DFT results

WC gives InMo (Pm-3m, cubic) (remark: doubtful: it includes the strain energy of another functional's geometry) an energy of mixing from Mo and In in the Im-3m structure of 547.2 meV/atom.